When a neutral Br vacancy in Ag4Br3Cl (Pm-3m) (32-atom cell) is calculated with DFT-PBE, the average outward displacement of the defect's nearest neighbors is -0.810 Å and the maximum displacement of a host atom from its unrelaxed position is 0.833 Å.